Task: estimate the r2SCAN+rVV10 with HSE06 band edges result for the V_Ga defect in MgGa2SnAs4 [I-42m] (remark: further charges may be stable).
Answer: zero phonon line (hole capture at charge -1) 0.80 eV, relaxation energy (hole capture at charge -1) 0.26 eV, mean phonon energy (hole capture at charge -1) 18 meV, lower bound on the Huang Rhys factor (hole capture at charge -1) 14.9, classical barrier to nonradiative capture (hole capture at charge -1) 0.28 eV and emission peak if radiative (hole capture at charge -1) 0.54 eV